Calculated properties

According to HSE, the (010) surface of Pd3Cu2In (Cmmm) (6.2 Å film) has a WF of 4.58 eV.

At the PBEsol+DMFT level, orthorhombic TiTe (Pnma) shows a maximum dynamically screened moment of a d shell in the paramagnetic state of 0.305 μB and a largest instantaneous d-shell magnetic moment of 1.713 μB.